First-principles data

According to PET-OMat-S (machine-learned potential), a V_Te (q = 0) center (site 2 of 5) in trigonal ordered PdTe1.25S0.75 (P3m1, no. 156) (36-atom supercell, elemental reference states) (remark: doubtful: it includes the strain energy of another functional's geometry) has a formation energy of 0.7 eV.
According to HSE06 hybrid DFT, a Ti_Al (q = 0) center in tetragonal TiNiAl2 (P4/mmm, no. 123) (32-atom supercell, elemental reference states) (remark: doubtful: it includes the strain energy of another functional's geometry) has a formation energy of 1.1 eV.
At the r2SCAN meta-GGA level, a neutral C vacancy (next to 1 Nb and 5 Ta) in Ta3NbV2C6 (P4mm) (48-atom cell, from the pure elements) shows a formation energy of 0.7 eV.
At the SevenNet-0 (machine-learned potential) level, a Zn_La (q = 0) center in rhombohedral La2RuZn3 (R-3m, no. 166) (24-atom supercell, elemental reference states) (remark: doubtful: it relaxed to a cell whose proportions differ from the given one's by over 8%) shows a formation energy of -0.1 eV.
At the rVV10 level, a neutral K vacancy in CsKSb3 (Fmmm) (30-atom cell, from the pure elements) (remark: doubtful: it includes the strain energy of another functional's geometry) shows a formation energy of 2.0 eV.
According to SevenNet-0 (machine-learned potential), a N_i (q = 0) center in monoclinic Zr4BN2 (P2_1/m, no. 11) (28-atom supercell, elemental reference states) has a formation energy of -2.3 eV.
According to r2SCAN+rVV10, a V_Ba (q = 0) center (14-fold site) in orthorhombic Ba4Ni (Fdd2, no. 43) (Ni-rich case, periodic cell with 30 atoms) (remark: doubtful: it includes the strain energy of another functional's geometry) has a formation energy of 2.0 eV.
According to DFT (PBEsol), an In_Zn (q = 0) center in tetragonal Au2Zn2In (P4/mbm, no. 127) (30-atom supercell, elemental reference states) has a formation energy of 0.4 eV.
At the r2SCAN meta-GGA level, a Ga_Zr (q = 0) center in cubic ZrNi4Ga (F-43m, no. 216) (24-atom supercell, elemental reference states) shows a formation energy of 1.8 eV.
At the r2SCAN+D3(BJ) level, a neutral In vacancy (site 1 of 3) in InTe (C2/m) (36-atom cell, In-rich) shows a formation energy of 2.7 eV.
At the DFT (PBEsol) level, a neutral Ga-on-Li antisite (site 2 of 2) in Li3AlGa2O6 (C2/m) (36-atom cell, from the pure elements) shows a formation energy of 5.4 eV.
At the rVV10 level, a neutral Sb-on-I antisite in SbTeI (C2/m) (36-atom cell, from the pure elements) shows a formation energy of 2.4 eV.